First-principles data

According to r²SCAN, the (310) surface of Cd2Ge2As3N [C2] has a surface energy γ of 0.63 J/m2.
According to G₀W₀@r²SCAN, before the exciton, C₁₄H₁₂N₄S₂F₂ [#2] has a one-shot GW bandgap before subtracting the exciton binding energy of 5.23 eV.
According to r²SCAN, ScCo4Ge6 [R-3m] has a net magnetization of 0.00 μB/atom.
According to OFR2, Ta4AlC3 [P63/mmc] has a net magnetization of 0.00 μB/atom.